Simulation summary

Calculations on Sn on Ta's site in B-Ta2O5 in C2/c with DD-RSH-CAM yield a shortest Sn–O bond length, q = 0 of 1.98 angstrom, a magnitude of the Sn displacement from its lattice site for defect charge 0 of 0.18 angstrom, a shortest Sn–O bond length, q = -1 of 1.96 angstrom and a magnitude of the Sn displacement from its lattice site for defect charge -1 of 0.07 angstrom.